Computed values

According to DD-RSH-CAM, SeZn (space group P3m1) (on the lattice of ZnS) has a computed minimum vertical band gap of 3.815 eV. Experiment gives unstrained SeZn (zincblende, F-43m) a band gap of 2.82 eV (direct).
At the DFT (LDA) level, AuCaHg3 (space group I4mm) (remark: doubtful: it includes the strain energy of another functional's geometry) shows an E_form of -0.38 eV/atom.